Computed values

Task: estimate the transition-state theory on optB88-vdW//r²SCAN+rVV10 (no better than guessing on published processes) result for the initial uptake of HfCl4 after the inhibitor butanal (100 Pa; a layer with a one-molecule gap in each cell wherever it stays) on pair of bare Ru(0001) and, as its reference, amorphous SiO2 with 4.1 OH/nm² (precursor at 10 Pa) (remark: r2SCAN+rVV10 missed its lab check on sticking probabilities; first steps on ideal surfaces, not a film's selectivity; one patch of a glass that a learned potential made; the slab has a lower form; this approach missed its lab check on selectivity; uptake on Ru(0001) may be too high).
Answer: orders of magnitude by which uptake on Ru(0001) is faster than on SiO2 at 150 °C 0.0, orders of magnitude by which uptake on Ru(0001) is faster than on SiO2 at 250 °C 0.0 and orders of magnitude by which uptake on Ru(0001) is faster than on SiO2 at 350 °C 0.1